DFT results

Ba₂O₇Sb₂ (space group #74)
functional: SevenNet-l3i5 (machine-learned potential)
ΔHf: -2.0 eV atom⁻¹

LaCu2Ga3 (space group P6/mmm)
functional: HSE06
cell volume per atom: 18 Å3/atom

HfPdZn₄ (space group #123)
functional: WC
density of states within about 0.2 eV of the Fermi energy: 0.458 states/eV per atom

FH₄K₅ (space group #12)
functional: PBEsol
theoretical E_gap: 3.6 eV

CdIr2Sn2 (space group P-3m1), +3% biaxial strain in the (0001) plane, other dimensions held
functional: CHGNet 0.3.0 (machine-learned potential)
elastic strain energy: 22.03 meV per atom
mean in-plane stress σ∥ (positive = tensile): 6.002 GPa

LuGeTe (space group P4/nmm)
functional: PBEsol
single-crystal elastic constant C33: 104.1 GPa
single-crystal elastic constant C44: 36.96 GPa
isotropically averaged Drude plasma energy: 5.445 eV
intraband plasma frequency ωp (E ∥ ab): 6.163 eV
Drude plasma energy ħω_p along the c axis: 3.603 eV
ρ0λ averaged over transport directions: 13.11 10⁻¹⁶ Ω m²

Ge₄O₉Sn (space group #5)
functional: r2SCAN
low-frequency dielectric constant: 19

O₃W (space group #14)
functional: HSE06
remark: doubtful
theoretical E_gap: 3.0 eV
expt.: O3W (phase not stated): band gap 2.8 eV (orthorhombic)

Ti2FeH2 (space group I4/mmm)
functional: HISS
lowest zone-centre optic mode frequency (negative when imaginary): 201.8 1/cm

FIRb (space group #139)
functional: PBEsol
theoretical smallest valence-to-conduction band gap at the same k-point: 1.599 eV

Sn2Pb3GeTe6 (space group P1)
functional: PBEsol
remark: doubtful
CBM effective mass: 0.15 m0

AlHfNi₆ (space group #187)
functional: r2SCAN
ΔHf: -0.4 eV atom⁻¹